{"compound": "[TeCl₄(H₂O)₂]⁰(aq)", "system": "octahedral, spin multiplicity 1", "method": "B3LYP-D4/C-PCM with 12 explicit outer waters", "mean bond length ⟨Te–Cl⟩ [Å]": 2.527, "average tellurium–water bond length [Å]": 2.437, "number of hydrogen bonds donated to outer-sphere water molecules": 4, "total number of HBs accepted from the outer solvating waters": 5}
{"compound": "monoclinic HfO₂", "system": "substitutional osmium impurity at the hafnium site, spin magnetic moments of 3 and 2 μB in charge states +1 and 0, respectively", "method": "DD-r2SCAN", "remark": "the host also self-traps holes; such barriers missed their lab check, and real ones can be far lower", "classical h⁺ capture barrier (CCD curve crossing, q_initial = 0) [eV]": 1.61, "Marcus hole-capture barrier, q = 0 [eV]": 1.40}
{"compound": "4H-SiC", "space_group": "P63mc", "system": "B on Si's site next to B on Si's site, in its lowest form at each charge", "method": "DD-r2SCAN", "remark": "not checked against measurements", "V_rel (q = 0) [Å^3]": -9.5, "rate of change of formation energy with (001) in-plane biaxial tensile strain at charge 0 [meV/%]": 249, "strain derivative of the defect formation energy for uniaxial stress along [100] (tensile strain positive), charge state 0, minimum over defect orientations [meV/%]": 46, "strain sensitivity of the defect formation energy under [100] uniaxial tensile stress, signed maximum over orientations (q = 0) [meV/%]": 139}
{"compound": "tetragonal P42/nmc phase of ZrO₂ with Si on 3.12% of the cation sublattice and charge-uncompensated vacancies on 3.12% of the O sublattice", "system": "stress-free, Zr₃₁SiO₆₂ SQS supercell, one configuration", "method": "HSE06 on r2SCAN+rVV10 geometries", "remark": "the same calculation in r2SCAN+rVV10 missed its lab check", "energy relative to the polar orthorhombic Pca2_1 phase [meV per formula unit]": -7.6}
{"compound": "*Rh(CH₂CHCH₂) + *O → *Rh(CH₂CHCH) + *OH on Rh(111)", "method": "harmonic transition-state theory on optB88-vdW//rev-vdW-DF2", "remark": "the same calculation in rev-vdW-DF2 missed its lab check on barriers", "log10 of the forward rate constant in site⁻¹ s⁻¹ at 200 °C and unit coverages": -0.9, "log10 of the forward rate constant in site⁻¹ s⁻¹ at 300 °C and unit coverages": 1.4, "log10 of the forward rate constant in site⁻¹ s⁻¹ at 400 °C and unit coverages": 3.1, "log10 kb (s⁻¹ per site, unit coverages) at 300 °C": 3.1}
{"compound": "amorphous Al2O3 on amorphous Si3N4", "system": "O atom (bonded to 2 Al at 1.68 to 1.71 Å with an angle of 126°; 2.4 Å into the amorphous Al2O3 from the interface) in a stack", "method": "DFT-HSE06", "remark": "one small model of the interface", "O IAO charge (ground state) [e]": -0.93}
{"compound": "amorphous Ga2O3", "system": "O atom (bonded to 3 Ga; 3.39 Å from the defect) (the higher in shift of 2 such) at interstitial H (charge -1; as a hydroxyl; nearest metals Ga at 2.0 Å, Ga at 2.5 Å, Ga at 2.5 Å, Ga at 3.1 Å and Ga at 3.7 Å)", "method": "DFT-r2SCAN", "remark": "not checked against measurements; a learned potential made the glass; metals trap two of the electrons, and in HSE06 such forms are almost never as stable as charge +1; without the cell's charged background, about 0.2 eV higher per unit of positive charge; with the core hole its sign may differ", "initial-state chemical shift of the O 1s binding energy from its mean in the defect-free film [eV]": 0.40, "initial-state oxygen 1s core-electron binding energy minus that of the same atom without the defect [eV]": -0.09}
{"compound": "He + Ta system (two neutral atoms in free space)", "system": "lowest electronic state found, classical scattering, repulsive part of the potential, vs. center-of-mass energy", "method": "scalar-relativistic Hartree-Fock", "remark": "not checked against measurements", "momentum transfer cross-section σmt at a collision energy of 100 eV [Å²]": 1.76, "momentum transfer cross-section σmt at a collision energy of 300 eV [Å²]": 0.901, "momentum transfer cross-section σmt at a collision energy of 1000 eV [Å²]": 0.384, "momentum transfer cross-section σmt at a collision energy of 3000 eV [Å²]": 0.155}
{"compound": "dissociation of adsorbed SiBr₂I₂ into SiBr₂I* and I* on Si-terminated NbSi₂(101̄2)", "method": "RPBE//rev-vdW-DF2", "remark": "the reactant is unbound in this method, so this means little", "Ea from the adsorbed reactant [eV]": 0.03}
{"compound": "F on O's site in amorphous InGaZnO4 (cooled at 270 K/ps)", "system": "Fermi level at the conduction band minimum, against ½F2 and ½O2", "method": "DFT-r2SCAN", "remark": "a learned potential made the glass; not checked against measurements; some of its traps are shallow in r2SCAN, and may ionise in a larger cell", "standard deviation of the formation energy over sites, charge state -1 [eV]": 0.42}
{"compound": "interstitial hydrogen in amorphous indium zinc oxide (In:Zn = 5:1)", "system": "charge state +1, H forms a hydroxyl on an O with one Zn (1.96 Å) and two In neighbours (2.21, 2.39 Å), nearest other O 1.62 Å from H", "method": "DFT-r2SCAN", "remark": "a learned potential made the glass; this method's wavenumbers just missed their lab check", "O-H stretching vibration wavenumber without anharmonic correction [cm⁻¹]": 2838, "O–H bond length [Å]": 1.009, "Bader charge of H [e]": 0.62}
{"compound": "reaction BC* → B* + C* on Ni/Si-terminated NiSi(111)", "method": "harmonic transition-state theory on rev-vdW-DF2", "remark": "this method missed its lab check on barriers; the surface itself rearranges", "log10 kb (s⁻¹ per site, unit coverages) at 300 °C": 3.0}
{"compound": "aqueous [Co(C3H2O4)(OH)(H2O)3]⁻", "system": "octahedral, quartet, ligand bound by 2 carboxyl O; ligand, in any protonation state: malonate", "method": "ωB97M-V/SMD//B3LYP-D4 with no outer waters", "partial charge on Co from IAO population analysis [e]": 1.39, "intrinsic atomic orbital charge on the malonate ligand [e]": -1.75, "average IAO charge per water ligand [e]": 0.03, "IAO charge on the hydroxide ligand [e]": -0.73, "maximum hydrogen IAO charge [e]": 0.430, "atomic spin population of cobalt": 2.78}
{"compound": "fcc Cu Σ11 (113)[11̄0] symmetric tilt GB with Ta at the boundary", "system": "sitting substitutionally on Cu positions, solute excess counted as 4.72 solute atoms per nm²", "method": "DFT-r2SCAN", "shortest Ta-Cu contact [Å]": 2.54, "Bader partial charge on the Ta solute [e]": 1.18, "change in grain boundary normal expansion with respect to the clean boundary [Å]": 0.23}
{"compound": "the gas-phase reaction [InMe2Br]2 → 2 InMe2Br", "method": "r2SCAN-D4//PBE0-D3(BJ)", "enthalpy of dissociation at 298 K [kJ mol⁻¹]": 125.9}
{"compound": "restructured amorphous SiO₂ surface bearing free OH groups following uptake of 4.1 HF per nm²", "system": "in-plane supercell area: 1.45 nm2", "method": "HSE06//r2SCAN+rVV10", "remark": "a rebuilt layer, which a real surface needn't reach; one patch of a glass that a learned potential made", "vacuum level offset between the modified and unmodified surfaces (modified minus unmodified), referenced to the bulk-like region of the slab [eV]": 0.16}
{"compound": "CCOH* → CCO* + H* on Ru(101̄1)", "method": "r2SCAN+rVV10//rev-vdW-DF2", "remark": "the same calculation in rev-vdW-DF2 missed its lab check", "Ea from the adsorbed reactant [eV]": 1.10}
{"compound": "ordered Ge₀.₂₅Si₀.₇₅", "space_group": "P4̄m2, no. 115", "system": "substitutional palladium impurity at the silicon site, ordered alloy, Wyckoff position 1c coordinated by 4 Si atoms at 2.36 Å on average", "method": "DFT-HSE06", "remark": "less sure for a partly filled d or f shell; this method missed its lab check", "(0/+1) defect level above the top of the valence band [eV]": 0.21, "(0/+1) defect level below the bottom of the conduction band [eV]": 0.72, "(-1/0) defect level above the top of the valence band [eV]": 0.66, "(-1/0) defect level below the bottom of the conduction band [eV]": 0.26}
{"compound": "F-for-O substitution in the TiN(001)/a-Ta₂O₅/TiN(001) stack", "system": "2.0 Å from the outermost atomic plane of the electrode at interface 1, coordinated by 2 Ta and 1 Ti, 8.6×10¹³ cm⁻²", "method": "LAK", "remark": "one site in one model; includes another atom's leaving its site; includes a wider rearrangement of the stack; not checked against measurements", "ΔEf at the gate-electrode Fermi level, F₂ and O₂ molecules as references [eV]": 0.98}
{"compound": "an O vacancy in amorphous In-Ga-Zn oxide (In:Ga:Zn = 1:3:6)", "system": "154-atom sample no. 4", "method": "DD-PBE0", "remark": "a learned potential made the glass; not checked against measurements; corrected for the glass's own relaxation", "EC − ε(+2/0) with each charge state at its lowest-energy site [eV]": 0.50}
{"compound": "a (110) superlattice of rock-salt MgO and BeO", "system": "1 and 1 cation planes in turn, stress-free, space group P21, pseudocubic axes a ≤ b", "method": "DFT-PBEsol", "remark": "not checked against measurements; the rock-salt cell is probably only metastable", "mean polar off-centring of magnesium along the a axis [Å]": 0.160, "polar displacement parallel to b averaged over magnesium sites [Å]": 0.000, "average c-axis polar displacement of magnesium atoms [Å]": 0.000, "P_ionic from formal oxidation states [μC/cm2]": 56.8}
{"compound": "gaseous Ti(NHMe)(OMe)3⁺", "system": "doublet, cation of: trimethoxo(methylamido)titanium", "method": "ωB97X-D3(BJ)", "zero-point vibrational energy (ZPVE) [eV]": 4.871}
{"compound": "gaseous Y(SiH3)3", "system": "name: tris(silyl)yttrium", "method": "PBE0-D3(BJ)//ωB97X-D3(BJ)", "remark": "not checked against measurements", "ionisation energy (vertical) [eV]": 8.18, "adiabatic ionization potential with rearrangement of the cation [eV]": 6.29, "E(neutral) − E(anion) with both at the neutral equilibrium geometry [eV]": 1.59, "electron affinity (adiabatic) [eV]": 1.79, "vertical detachment energy of the anion [eV]": 1.87}
{"compound": "aqueous Si(OH)₂-Si + H2O reaction (Si–Si cleavage, (100)-like edge of the H-capped Si10 cage)", "system": "pure water, 3 explicit water molecules added, direct adduct-free alternative to the lowest pathway identified", "method": "r2SCAN-D4/SMD//B3LYP-D4", "remark": "this method missed its lab check", "Gibbs free energy of activation ΔG‡ at 25 °C for the greatest climb from the reactants or any previously reached minimum [kJ mol⁻¹]": 72.1}
{"compound": "gas-phase dissociative electron attachment e⁻ + GaMe2(NH3) → GaMe2⁻ + NH3", "method": "r2SCAN-D4//ωB97X-D3(BJ)", "remark": "not checked against measurements", "reaction threshold energy from thermochemistry at 0 K [eV]": -0.29}
{"compound": "a Ga dangling bond (backed by three N) near the interface of Si3N4 on the polar faces of GaN", "system": "0.6 Å into the GaN from interface 1, the Ga face, (0001), of GaN against Si3N4, total charge 0, reaction: Ga• + H2 → Ga-H + H", "method": "RPBE + transition-state theory with a kT/h prefactor", "remark": "one path at one site in one model; the released atom ends up bonded, not free; the H2 is bound to the site; not checked against measurements", "lg(kf/s⁻¹), ZPE-corrected, at 125 °C": 5.4, "lg(kf/s⁻¹), ZPE-corrected, at 400 °C": 8.7, "log10 of the backward rate constant in s⁻¹, including ZPE correction, at 125 °C": -1.0, "log10 of the backward rate constant in s⁻¹, including ZPE correction, at 400 °C": 4.9}
{"compound": "F-43m 3C-SiC with 1.56% As occupancy of the Si site (7.6×10²⁰ cm⁻³)", "system": "periodic dopants in the neutral charge state, lattice vectors of the r2SCAN-relaxed undoped host, spin-orbit effects omitted", "method": "DFT-r2SCAN", "remark": "not checked against measurements", "energy shift of the top of the valence band on doping, with the cores of the host atoms lined up [eV]": -0.025, "valence-band-edge spectral weight after doping [%]": 99, "As contribution to the valence band maximum [%]": 0.2, "doping-induced conduction band edge shift (aligned at the host cores) [eV]": -0.036, "CBM spectral weight [%]": 100, "As character of the CBM [%]": 2.1}
{"compound": "gas-phase dissociative electron attachment e⁻ + SiF3(OSiMe3) → SiF3⁻ + OSiMe3", "method": "r2SCAN-D4//ωB97X-D3(BJ)", "remark": "not checked against measurements", "reaction threshold energy from thermochemistry at 0 K [eV]": 3.80}
{"compound": "gaseous MeOCH2CH2OMe", "system": "name: 1,2-dimethoxyethane", "method": "ωB97M-V without VV10//ωB97X-D3(BJ)", "permanent electric dipole moment [D]": 0.00, "electronic contribution to the mean static polarizability [Å^3]": 9.59}
{"compound": "a-InGaZnO (In:Ga:Zn = 4:2:3)", "system": "O atom (bonded to 3 In and 1 Zn at 2.08 to 2.25 Å), defect-free, melt-quenched sample 5", "method": "LAK on r2SCAN geometries", "remark": "such values missed their lab check; a learned potential made the glass", "¹⁷O QCC (C_Q) [MHz]": 1.92}
{"compound": "3-layer H-MoTe₂ with AbA CaC AbA stacking", "system": "stacking written from the bottom layer up, anion sites capitalized", "method": "rev-vdW-DF2", "remark": "not checked against measurements", "interlayer distance between the facing atomic planes of layers 1 and 2 from the bottom [Å]": 3.442, "interlayer distance between the facing atomic planes of layers 2 and 3 from the bottom [Å]": 3.442}
{"compound": "the gas-phase dissociative electron attachment e⁻ + FeCl(CO)2 → FeCl(CO)⁻ + CO", "method": "ωB97M-V//ωB97X-D3(BJ)", "remark": "not checked against measurements; a ground state's spin is unsure; spin-contaminated", "reaction threshold energy from thermochemistry at 0 K [eV]": -0.66}